{"formula": "Cs2Al2GeTeO9", "sg": "P21/m", "xc": "HSE06 hybrid DFT", "calculated band gap [eV]": 4.67}